Q: What does DFT-LDA give for the (001) facet of cubic KSbF6 [Fm-3m] (d_slab = 13.6 Å)?
A: The E_vac − E_CBM is 4.67 eV.